At the r2SCAN+rVV10 level, Ba₂Bi₃ intermetallic [Pnna] shows a Ba 5p orbital occupancy per atom of 6.0, a centre of gravity of the occupied Ba 5p states with respect to the Fermi energy of -13.84 eV, a Bi 6s orbital occupancy per atom of 1.9, a centre of gravity of the occupied Bi 6s states with respect to the Fermi energy of -10.47 eV, a Bi 6p orbital occupancy per atom of 4.0 and a centre of gravity of the occupied Bi 6p states with respect to the Fermi energy of -1.95 eV.

At the r²SCAN level, europium neptunium nitride (EuNpN₃) [Imma] shows a Eu 5d orbital occupancy per atom of 1.2, a centre of gravity of the occupied Eu 5d states with respect to the Fermi energy of -2.56 eV, a Eu 4f orbital occupancy per atom of 6.5, a centre of gravity of the occupied Eu 4f states with respect to the Fermi energy of -0.56 eV, a Np 6d orbital occupancy per atom of 1.9 and a centre of gravity of the occupied Np 6d states with respect to the Fermi energy of -3.38 eV.

At the r2SCAN+rVV10 level, VFrP₂S₇ [C2] shows a V 3d orbital occupancy per atom of 3.6, a normalized first moment of the occupied V 3d projected density of states about the VBM of -1.76 eV, a P 3p orbital occupancy per atom of 2.8, a S 3p orbital occupancy per atom of 4.6 and a normalized first moment of the occupied S 3p projected density of states about the VBM of -3.09 eV.

According to r²SCAN, strontium indium fluoride (SrIn₂F₈) [C2/m] has an In 5s orbital occupancy per atom of 0.4, a normalized first moment of the occupied In 5s projected density of states about the VBM of -4.42 eV, an In 5p orbital occupancy per atom of 0.5, a normalized first moment of the occupied In 5p projected density of states about the VBM of -2.85 eV, a F 2p orbital occupancy per atom of 5.7 and a normalized first moment of the occupied F 2p projected density of states about the VBM of -1.62 eV.

At the r2SCAN+rVV10 level, cesium rubidium protactinium sulfide (CsRb₂PaS₄) [C2/m] shows a Cs 5p orbital occupancy per atom of 6.0, a normalized first moment of the occupied Cs 5p projected density of states about the VBM of -7.61 eV, a Rb 4p orbital occupancy per atom of 6.0, a normalized first moment of the occupied Rb 4p projected density of states about the VBM of -10.33 eV, a Pa 6d orbital occupancy per atom of 2.7 and a Pa 5f orbital occupancy per atom of 1.7.

According to r²SCAN, copper manganese tin selenide (CuMnSnSe₄) [Imma] has a Sn 5p orbital occupancy per atom of 2.0, a Se 4p orbital occupancy per atom of 4.7 and a centre of gravity of the occupied Se 4p states with respect to the Fermi energy of -3.25 eV.

According to r²SCAN, ZrPdPtAu intermetallic [I-4m2] has an Au 5d orbital occupancy per atom of 9.6 and a centre of gravity of the occupied Au 5d states with respect to the Fermi energy of -5.25 eV.

According to r²SCAN, SrCa₆O₁₇P₄ [R-3m] has a P 3p orbital occupancy per atom of 1.0, a normalized first moment of the occupied P 3p projected density of states about the VBM of -5.68 eV, an O 2p orbital occupancy per atom of 5.2 and a normalized first moment of the occupied O 2p projected density of states about the VBM of -3.24 eV.

At the r2SCAN+rVV10 level, Nb2NiTe5 [Cmcm] shows a Ni 3d orbital occupancy per atom of 8.9, a centre of gravity of the occupied Ni 3d states with respect to the Fermi energy of -2.06 eV, a Nb 4d orbital occupancy per atom of 4.3, a centre of gravity of the occupied Nb 4d states with respect to the Fermi energy of -2.64 eV, a Te 5s orbital occupancy per atom of 1.8 and a centre of gravity of the occupied Te 5s states with respect to the Fermi energy of -11.40 eV.

At the r²SCAN level, Nb₂Sc₄Ge₃C₃ [C2/c] shows a Sc 3d orbital occupancy per atom of 1.8, a Nb 4d orbital occupancy per atom of 4.1, a Ge 4s orbital occupancy per atom of 1.5, a centre of gravity of the occupied Ge 4s states with respect to the Fermi energy of -8.48 eV, a Ge 4p orbital occupancy per atom of 2.9 and a centre of gravity of the occupied Ge 4p states with respect to the Fermi energy of -2.74 eV.

According to r²SCAN, NiPtZn₂ intermetallic [Fm-3m] has a Ni 3d orbital occupancy per atom of 9.1, a centre of gravity of the occupied Ni 3d states with respect to the Fermi energy of -1.74 eV, a Pt 5d orbital occupancy per atom of 9.4, a centre of gravity of the occupied Pt 5d states with respect to the Fermi energy of -3.86 eV, a Zn 3d orbital occupancy per atom of 10 and a centre of gravity of the occupied Zn 3d states with respect to the Fermi energy of -7.55 eV.

At the r2SCAN+rVV10 level, Rb2ScInBr6 [R-3] shows a Br 4p orbital occupancy per atom of 5.5 and a normalized first moment of the occupied Br 4p projected density of states about the VBM of -2.39 eV.

At the r2SCAN+rVV10 level, indium tin selenide (InSn₄Se₅) [Immm] shows a Se 4p orbital occupancy per atom of 4.5 and a centre of gravity of the occupied Se 4p states with respect to the Fermi energy of -3.53 eV.

At the r2SCAN+U level, manganese gallium molybdenum oxide (MnGa₂MoO₈) [Cmmm] shows a Mo 4d orbital occupancy per atom of 3.2, a normalized first moment of the occupied Mo 4d projected density of states about the VBM of -4.93 eV, an O 2p orbital occupancy per atom of 4.9 and a normalized first moment of the occupied O 2p projected density of states about the VBM of -2.99 eV.

At the r²SCAN level, YScPdZn intermetallic [F-43m] shows an Y 4d orbital occupancy per atom of 2.4, a centre of gravity of the occupied Y 4d states with respect to the Fermi energy of -2.11 eV, a Sc 3d orbital occupancy per atom of 1.8, a centre of gravity of the occupied Sc 3d states with respect to the Fermi energy of -1.78 eV, a Pd 4d orbital occupancy per atom of 9.3 and a centre of gravity of the occupied Pd 4d states with respect to the Fermi energy of -3.42 eV.

According to r²SCAN, Co₂Rh₇ intermetallic [P-31m] has a Co 3d orbital occupancy per atom of 7.6, a centre of gravity of the occupied Co 3d states with respect to the Fermi energy of -2.90 eV, a Rh 4d orbital occupancy per atom of 8.2 and a centre of gravity of the occupied Rh 4d states with respect to the Fermi energy of -3.03 eV.

According to r2SCAN+rVV10, Ag₂RbIBr₂ [P2₁/m] has a Rb 4p orbital occupancy per atom of 6.0, a normalized first moment of the occupied Rb 4p projected density of states about the VBM of -9.80 eV, an Ag 4d orbital occupancy per atom of 9.9, a normalized first moment of the occupied Ag 4d projected density of states about the VBM of -2.81 eV, an I 5p orbital occupancy per atom of 5.4 and a normalized first moment of the occupied I 5p projected density of states about the VBM of -2.04 eV.

According to r²SCAN, USr₂O₂N₂ [I4/mmm] has a N 2p orbital occupancy per atom of 3.9 and a normalized first moment of the occupied N 2p projected density of states about the VBM of -2.40 eV.

At the r²SCAN level, Ti₄CrRh₃ intermetallic [P4/mmm] shows a Ti 3d orbital occupancy per atom of 2.8, a centre of gravity of the occupied Ti 3d states with respect to the Fermi energy of -2.48 eV, a Cr 3d orbital occupancy per atom of 5.3, a centre of gravity of the occupied Cr 3d states with respect to the Fermi energy of -1.53 eV, a Rh 4d orbital occupancy per atom of 8.3 and a centre of gravity of the occupied Rh 4d states with respect to the Fermi energy of -3.65 eV.

At the r²SCAN level, La₃Pd₄Ga₄ intermetallic [Immm] shows a La 5d orbital occupancy per atom of 2.1, a centre of gravity of the occupied La 5d states with respect to the Fermi energy of -2.64 eV, a La 4f orbital occupancy per atom of 0.2, a centre of gravity of the occupied La 4f states with respect to the Fermi energy of -2.04 eV, a Pd 4d orbital occupancy per atom of 9.2 and a centre of gravity of the occupied Pd 4d states with respect to the Fermi energy of -3.52 eV.

According to r2SCAN+rVV10, rubidium silver lead bromide (Rb₂AgPbBr₅) [Cmc2₁] has a Rb 4p orbital occupancy per atom of 6.0, a normalized first moment of the occupied Rb 4p projected density of states about the VBM of -9.73 eV, an Ag 4d orbital occupancy per atom of 9.9, a normalized first moment of the occupied Ag 4d projected density of states about the VBM of -2.03 eV, a Pb 6s orbital occupancy per atom of 2.0 and a normalized first moment of the occupied Pb 6s projected density of states about the VBM of -6.88 eV.

According to r²SCAN, TiCs₂OF₄ [Cmcm] has a F 2p orbital occupancy per atom of 5.7 and a normalized first moment of the occupied F 2p projected density of states about the VBM of -2.22 eV.

According to r²SCAN, PdAsO₄ [Pnc2] has a Pd 4d orbital occupancy per atom of 8.1, a normalized first moment of the occupied Pd 4d projected density of states about the VBM of -3.77 eV, an As 4s orbital occupancy per atom of 0.7, a normalized first moment of the occupied As 4s projected density of states about the VBM of -11.26 eV, an As 4p orbital occupancy per atom of 1.2 and a normalized first moment of the occupied As 4p projected density of states about the VBM of -7.40 eV.

According to r²SCAN, FeRh₃Ga₂ intermetallic [P-3m1] has a Fe 3d orbital occupancy per atom of 6.4, a centre of gravity of the occupied Fe 3d states with respect to the Fermi energy of -4.12 eV, a Rh 4d orbital occupancy per atom of 8.4, a centre of gravity of the occupied Rh 4d states with respect to the Fermi energy of -3.26 eV, a Ga 4s orbital occupancy per atom of 1.1 and a centre of gravity of the occupied Ga 4s states with respect to the Fermi energy of -8.07 eV.

At the r²SCAN level, Mg2Pt5Si [Pbam] shows a Pt 5d orbital occupancy per atom of 9.2, a centre of gravity of the occupied Pt 5d states with respect to the Fermi energy of -3.70 eV, a Si 3p orbital occupancy per atom of 3.0 and a centre of gravity of the occupied Si 3p states with respect to the Fermi energy of -5.16 eV.

At the r²SCAN level, Ca₂ScAg₂ intermetallic [P4/mbm] shows a Sc 3d orbital occupancy per atom of 1.8, a centre of gravity of the occupied Sc 3d states with respect to the Fermi energy of -0.92 eV, an Ag 4d orbital occupancy per atom of 9.9 and a centre of gravity of the occupied Ag 4d states with respect to the Fermi energy of -5.22 eV.

According to r2SCAN+rVV10, K4UNp3S8 [R-3m] has a K 3p orbital occupancy per atom of 6.0, a centre of gravity of the occupied K 3p states with respect to the Fermi energy of -15.09 eV, a U 6d orbital occupancy per atom of 2.0, a U 5f orbital occupancy per atom of 3.1, a centre of gravity of the occupied U 5f states with respect to the Fermi energy of -0.48 eV and a Np 6d orbital occupancy per atom of 1.9.

According to r²SCAN, ScNi₈In₃ intermetallic [P3m1] has an In 5p orbital occupancy per atom of 2.4 and a centre of gravity of the occupied In 5p states with respect to the Fermi energy of -4.17 eV.

According to r²SCAN, PtIn5 [I4/mcm] has a Pt 5d orbital occupancy per atom of 9.0, a centre of gravity of the occupied Pt 5d states with respect to the Fermi energy of -3.81 eV, an In 5s orbital occupancy per atom of 1.1, a centre of gravity of the occupied In 5s states with respect to the Fermi energy of -5.45 eV, an In 5p orbital occupancy per atom of 1.9 and a centre of gravity of the occupied In 5p states with respect to the Fermi energy of -3.83 eV.

According to r2SCAN+U, Na₂Mn(SO₄)₂·4H₂O [P2₁/c] has a Mn 3d orbital occupancy per atom of 5.2, a normalized first moment of the occupied Mn 3d projected density of states about the VBM of -1.88 eV, a H 1s orbital occupancy per atom of 0.4, a normalized first moment of the occupied H 1s projected density of states about the VBM of -8.10 eV, a S 3p orbital occupancy per atom of 1.2 and a normalized first moment of the occupied S 3p projected density of states about the VBM of -6.97 eV.

According to r2SCAN+U+rVV10, Ni(NH₃)₂C₂O₄ [C2/c] has a Ni 3d orbital occupancy per atom of 8.2, a normalized first moment of the occupied Ni 3d projected density of states about the VBM of -2.31 eV, a C 2p orbital occupancy per atom of 1.9, a normalized first moment of the occupied C 2p projected density of states about the VBM of -7.01 eV, an O 2p orbital occupancy per atom of 4.7 and a normalized first moment of the occupied O 2p projected density of states about the VBM of -4.03 eV.

At the r2SCAN+U level, YTiP₂O₈ [C2] shows an O 2p orbital occupancy per atom of 5.0 and a normalized first moment of the occupied O 2p projected density of states about the VBM of -4.95 eV.